Calculated properties

r2SCAN+rVV10 run on monoclinic Na₃ThPu₂Se₆ in C2/m finished: states at the Fermi level per eV per atom of its element (Th 6d) = 0.37, states at the Fermi level per eV per atom of its element (Th 5f) = 0.13, states at the Fermi level per eV per atom of its element (Pu 6d) = 0.19, states at the Fermi level per eV per atom of its element (Pu 5f) = 3.53, states at the Fermi level per eV per atom of its element (Se 4p) = 0.039
r2SCAN run on CsCl-type RhIn finished: states at the Fermi level per eV per atom of its element (Rh 4d) = 0.92, states at the Fermi level per eV per atom of its element (In 5s) = 0.020, states at the Fermi level per eV per atom of its element (In 5p) = 0.27
r2SCAN run on monoclinic W₂Co₃Ir₃ in Pm finished: states at the Fermi level per eV per atom of its element (W 5d) = 0.32, states at the Fermi level per eV per atom of its element (Co 3d) = 0.54, states at the Fermi level per eV per atom of its element (Ir 5d) = 0.40
r2SCAN run on tetragonal TiFeGe₂ in P4/nmm finished: states at the Fermi level per eV per atom of its element (Ti 3d) = 0.79, states at the Fermi level per eV per atom of its element (Fe 3d) = 0.48, states at the Fermi level per eV per atom of its element (Ge 4s) = 0.016, states at the Fermi level per eV per atom of its element (Ge 4p) = 0.19
r2SCAN run on cubic GdBe₁₃ in Fm3̄c finished: states at the Fermi level per eV per atom of its element (Gd 5d) = 0.57, states at the Fermi level per eV per atom of its element (Gd 4f) = 0.018
r2SCAN+rVV10 run on monoclinic Ni₃RhTe₈ in C2/m finished: states at the Fermi level per eV per atom of its element (Ni 3d) = 0.45, states at the Fermi level per eV per atom of its element (Rh 4d) = 0.24, states at the Fermi level per eV per atom of its element (Te 5s) = 0.023, states at the Fermi level per eV per atom of its element (Te 5p) = 0.39
r2SCAN+rVV10 run on monoclinic Cs₃U₂NpSe₆ in C2/m finished: states at the Fermi level per eV per atom of its element (U 6d) = 0.023, states at the Fermi level per eV per atom of its element (U 5f) = 0.47, states at the Fermi level per eV per atom of its element (Np 6d) = 0.026, states at the Fermi level per eV per atom of its element (Np 5f) = 0.018, states at the Fermi level per eV per atom of its element (Se 4p) = 0.009
r2SCAN run on Ba4PdAu in P4/mmm finished: states at the Fermi level per eV per atom of its element (Ba 5d) = 0.76, states at the Fermi level per eV per atom of its element (Pd 4d) = 0.053, states at the Fermi level per eV per atom of its element (Au 5d) = 0.020
r2SCAN run on tetragonal YZr₂Co₂ in I4/mmm finished: states at the Fermi level per eV per atom of its element (Y 4d) = 0.49, states at the Fermi level per eV per atom of its element (Zr 4d) = 0.47, states at the Fermi level per eV per atom of its element (Co 3d) = 0.38
r2SCAN run on orthorhombic Ba₆Ir₅O₁₆ in Cmce finished: states at the Fermi level per eV per atom of its element (Ba 5d) = 0.038, states at the Fermi level per eV per atom of its element (Ir 5d) = 0.75, states at the Fermi level per eV per atom of its element (O 2p) = 0.19
r2SCAN+rVV10 run on hexagonal Sr₆PtSb₂ in P6̄2m finished: states at the Fermi level per eV per atom of its element (Sr 4d) = 0.33, states at the Fermi level per eV per atom of its element (Pt 5d) = 0.051, states at the Fermi level per eV per atom of its element (Sb 5s) = 0.008, states at the Fermi level per eV per atom of its element (Sb 5p) = 0.10
r2SCAN run on Pt2MnGe in Cmcm finished: states at the Fermi level per eV per atom of its element (Pt 5d) = 0.18, states at the Fermi level per eV per atom of its element (Mn 3d) = 0.16, states at the Fermi level per eV per atom of its element (Ge 4s) = 0.067, states at the Fermi level per eV per atom of its element (Ge 4p) = 0.25